According to r2SCAN, Ca₆Ir (space group No. 148) (remark: the magnetic order is undecided) has a net moment of 0.0 μB/atom.
At the r2SCAN level, Ca2AsI (space group R-3m) shows a net moment of 0.0 μB/atom.
At the r2SCAN level, YMg₂B₂N₄Br (space group No. 164) shows a net moment of 0.0 μB/atom.
At the HSEsol level, CsCuS₄ (space group No. 19) shows a net moment of 0.0 μB/atom.
According to PBEsol, CeNb₂C₃ (space group No. 164) has a net moment of 0.0 μB/atom.
At the r2SCAN level, Y₂Ru (space group No. 58) shows a net moment of 0.0 μB/atom.
According to r²SCAN+rVV10, Cs₂CaSnBr₆ (space group No. 14) has a net moment of 0.0 μB/atom.
According to r2SCAN, HfPo2O6 (space group P42/mnm) has a net moment of 0.0 μB/atom.
According to r2SCAN, PaPdGa4Ge (space group P4/mmm) has a net moment of 0.0 μB/atom.
According to r2SCAN, HfNiCu2 (space group Pmmn) has a net moment of 0.0 μB/atom.
According to r2SCAN, KAlO₂ (space group No. 122) has a net moment of 0.0 μB/atom.
At the r²SCAN+rVV10 level, Ta₃Mo₃N₄ (space group No. 99) shows a net moment of 0.0 μB/atom.
At the r2SCAN level, Y₂NiB₁₀ (space group No. 55) shows a net moment of 0.0 μB/atom.
At the r²SCAN+U level, Mg₁₀Mn₃O₁₆ (space group No. 12) shows a net moment of 0.0 μB/atom.
At the r2SCAN level, orthorhombic CuGeO3 (space group Pmma) shows a net moment of 0.0 μB/atom.
At the r2SCAN level, LaLuSb (space group No. 139) shows a net moment of 0.0 μB/atom.
At the r²SCAN+rVV10 level, V₇S₁₃ (space group No. 2) shows a net moment of 0.6 μB/atom.
At the r2SCAN level, Ti₉S₁₀ (space group No. 8) shows a net moment of 0.0 μB/atom.
At the r²SCAN+U level, Ca₂Nd₂FeNb₃O₁₄ (space group No. 13) (remark: 4f moments left out) shows a net moment of 0.0 μB/atom.
At the r2SCAN level, LuZr₂Pt₃Sn₂Bi (space group No. 44) shows a net moment of 0.0 μB/atom.
According to r2SCAN, La₃TbAu₂As₄ (space group No. 166) (remark: 4f moments left out) has a net moment of 0.0 μB/atom.
At the r2SCAN level, KTa₂S₄ (space group No. 59) shows a net moment of 0.0 μB/atom.
At the r²SCAN+rVV10 level, LaRh₂As (space group No. 63) shows a net moment of 0.0 μB/atom.
At the r²SCAN+rVV10 level, A-La₂O₃ shows a net moment of 0.0 μB/atom.
At the r²SCAN+rVV10 level, HgW₂S₄ (space group No. 146) shows a net moment of 0.0 μB/atom.
According to r²SCAN+U, Li3Mg12FeO16 (space group Im-3m) (remark: the magnetic order is undecided) has a net moment of 0.1 μB/atom.
According to PBEsol, ZrTc₄Ge₂ (space group No. 136) has a net moment of 0.0 μB/atom.
According to r2SCAN, NaCaSb (space group No. 216) has a net moment of 0.0 μB/atom.
According to r²SCAN+U+rVV10, KNi₂CoO₄ (space group No. 65) has a net moment of 0.0 μB/atom.
At the r²SCAN+rVV10 level, KTaAs2 (space group P-4m2) shows a net moment of 0.0 μB/atom.
According to HSE06, RbGaSe₂ (space group No. 140) has a net moment of 0.0 μB/atom.
At the r²SCAN+rVV10 level, Cs₄Bi₂O₅ (space group No. 63) shows a net moment of 0.0 μB/atom.